First-principles data

Within ωB97M-V//r2SCAN+rVV10 with a CCSD(T) cluster correction, the reaction AsH3(g) + H* → AsH2* + H2(g) (exchange with a surface group; the two bonds swap partners) at a surface Ge atom next to Si on H-covered Si(001)-2×1 (2.36 nm² cell) (remark: not checked against measurements) is found to have a transition-state energy relative to the adsorbed state of 2.27 eV, an apparent activation energy (TS relative to the separated reactants) of 2.03 eV, a reverse activation barrier measured from the adsorbed final state of 2.55 eV and a maximum uphill energy along the full pathway through desorption, from any state to any later one of 2.27 eV.
Er in place of Li at the 180° domain wall on (11-20) in R3c LiNbO3 (the Y wall, charge +2, defect at (0.25, 0.25, 0.25) of the non-polar parent's rhombohedral cell, one defect per 82 Å² of wall) was studied in LDA on r2SCAN+rVV10 geometries (remark: not checked against measurements), where its total barrier to moving the same area of domain wall with no defect present equals 0.141 eV.